Calculated properties

Task: estimate the DFT (r2SCAN) result for LaZnPO (#129) (-0.5% (100) biaxial strain).
Answer: hole mass (harmonic mean over directions) 0.434 m_e, energy relative to the unstrained cell 0.548 meV/atom and mean in-plane stress, positive in tension -0.867 GPa

Task: estimate the HSEsol result for Pb2ZrTiO6 (#123).
Answer: theoretical smallest direct gap 2.826 eV

Task: estimate the PET-OMat-S (machine-learned potential) result for BaRu2Sb2S (#123) (remark: without LO-TO splitting).
Answer: top optical phonon 267 cm-1

Task: estimate the DFT (PBE) result for ordered AlSb0.5As0.5 (#115).
Answer: bulk modulus 57 GPa